DFT results

At the DFT (LDA) level, Mo2Se3Te (P3m1) (+1.5% uniaxial strain along [0001]) shows a cell volume per atom of 20.9 Å³/atom.
At the DFT-PBE level, NbVP<sub>2</sub> (Imm2, #44) (-4.5% biaxial strain in the (001) plane) shows a cell volume per atom of 14.1 Å³/atom.
According to MACE-MPA-0 (machine-learned potential), ordered ScIn<sub>0.5</sub>Ga<sub>0.5</sub>O<sub>3</sub> (Cm, #8) (-0.75% uniaxial strain along [010]) has a cell volume per atom of 12.3 Å³/atom.
At the CHGNet 0.3.0 (machine-learned potential) level, ordered In<sub>0.125</sub>Ga<sub>0.5</sub>Al<sub>0.375</sub>Sb (R3m, #160) (at 4 GPa) shows a cell volume per atom of 28.3 Å³/atom.
According to MEAM (force field), gamma-titanium aluminide (P4/mmm, #123) (+1.2% biaxial strain in the (100) plane) has a cell volume per atom of 16.7 Å³/atom.
According to PET-MAD-S 1.6+D3(BJ) (machine-learned potential), Li<sub>2</sub>SrHfGe<sub>2</sub> (P-62m, #189) (-3.6% uniaxial strain along [11-20]) has a cell volume per atom of 19.4 Å³/atom.
At the EAM (force field) level, FePt<sub>2</sub>Ni<sub>9</sub> (P4/mmm, #123) (+2% uniaxial strain along [001]) shows a cell volume per atom of 11.3 Å³/atom.
At the DFT-PBEsol level, In<sub>3</sub>AsSb<sub>2</sub> (I-4m2, #119) shows a cell volume per atom of 32.4 Å³/atom.
At the DFT-PBEsol level, In2Al2S3Se (Pm) (-1.5% biaxial strain in the (010) plane) shows a cell volume per atom of 21.7 Å³/atom.
At the DFT (r2SCAN) level, Sr<sub>2</sub>HfFeO<sub>6</sub> (Fm-3m, #225) (no spin) shows a cell volume per atom of 12.1 Å³/atom.
According to MACE-MPA-0 (machine-learned potential), TaVSe<sub>5</sub> (I4mm, #107) (at 3 GPa) has a cell volume per atom of 34.9 Å³/atom.
According to DFT-PBEsol, Ir<sub>2</sub>NiRuAl<sub>4</sub> (Cmmm, #65) has a cell volume per atom of 12.9 Å³/atom.